Calculated properties

crystal, symmetry, system, functional, remark, result
AlLaZn2(010) surface, "Cmcm, orthorhombic", "top layer La, then 2 Zn", r²SCAN, -, work function 3.10 eV
schafarzikite-type MgO4Sb2, -, point defect Sb_Mg, DD-RSH-CAM, -, (3+/+) defect level above the top of the valence band 2.55 eV; (3+/+) defect level below the bottom of the conduction band 1.71 eV; (+/-) defect level above the top of the valence band 3.59 eV; (+/-) defect level below the bottom of the conduction band 0.67 eV
orthorhombic lithium copper vanadate, -, "neutral point defect v_V, V-rich conditions", r²SCAN, -, E_f (unrelaxed) 15.85 eV; change in total magnetization 1 Bohr magnetons
HfO2 (hafnium oxide), -, "potassium interstitial migration, monoclinic, +1 charge state", HSE06, this method missed its lab check, migration energy Em parallel to [0 1 0] 2.26 eV